[Rh(C2H4NO2)(H2O)4]²⁺ in aqueous solution, octahedral, singlet, ligand bound by 1 amine N and 1 carboxyl O; ligand, in any protonation state: glycinate | B3LYP-D4/C-PCM with no outer waters | harmonic wavenumber of the highest-frequency mode: 3783 cm-1